First-principles data

DFT-PBEsol gives a (100)-oriented surface of tetragonal F1 La1 Te1 in P4/nmm (8.5 Å thick film) an average nearest-neighbor distance of 2.629 Å, a z_max − z_min of the slab's atomic positions of 7.888 Å and a closest atom–atom distance of 2.326 Å. PBE+D3(BJ) gives a neutral W vacancy (site 2 of 2) in NbW2MoSe8 in Pmm2 (24-atom cell, from the pure elements) a formation energy E_f of 4.76 eV. DFT (LDA) gives the (100) surface of GaAl2P2N in Imm2 (7.2 Å film) an ionization potential of 5.41 eV. PET-OMat-S (machine-learned potential) predicts that SnSi3Ge4 in P-43m has a shear sound speed (polycrystalline) of 3.181 km/s and a Debye temperature ΘD from the average sound velocity of 364.6 K. DFT-PBE gives a (100)-oriented surface of tetragonal As2 Fe1 K1 Ni1 in I-4m2 (7.6 Å thick film) (remark: doubtful) a specific surface energy of 0.86 J/m^2. DFT-PBE gives TiSi2O6 in C2 an a-axis lattice constant of 9.481 Å, a b lattice parameter of 5.059 Å, a cell length c of 5.773 Å and a lattice parameter β (conventional cell) of 91.17 °. DFT-PBEsol predicts that a Pb_Al center (site 1 of 2) in rhombohedral Al2 O6 Ti1 Y1 in R3 (12.5% Pb-doped) has a total spin magnetic moment of the cell of 3 μ_B and a max. atomic spin moment ms of 0.861 μ_B. DFT-PBEsol predicts that a (001)-oriented film of Bi1 Pb1 (around 13 Å in thickness) has a mean density of states in a window of roughly ±0.2 eV centred on EF of 0.602 states/eV per atom. Experiment gives Nb (Im-3m) a bulk modulus of 170.3 GPa (bcc). DFT-PBE predicts that columbium has a bulk elastic modulus of 171 GPa. EAM (force field) gives a (110)-oriented surface of tetragonal Al1 Co3 Fe2 in P4/mmm (6.1 Å thick film) a specific surface energy of 1.70 J/m^2. DFT-PBEsol gives a (100)-oriented surface of tetragonal As4 B1 V1 Zn2 in I-4 (5.3 Å thick film) a specific surface energy of 0.61 J/m^2. SCAN gives a (11-20)-oriented film of lanthanum lutetium oxide (ca. 8 Å thick, in the ordered crystal's own setting, outermost La sites occupied by Sc) a conduction band minimum below the vacuum level of 2.03 eV.